We ran r2SCAN on Rh on Ga's site in zinc-blende GaP (space group F-43m) (charge +2) and found that its mean Bader charge per atom for 4 P atoms lying 2.3 Å from the defect center is -0.50 e, its mean Bader charge per atom for 3 Ga atoms lying 3.8 Å from the defect center is 0.78 e and its mean Bader charge per atom for 9 Ga atoms lying 3.9 Å from the defect center is 0.78 e.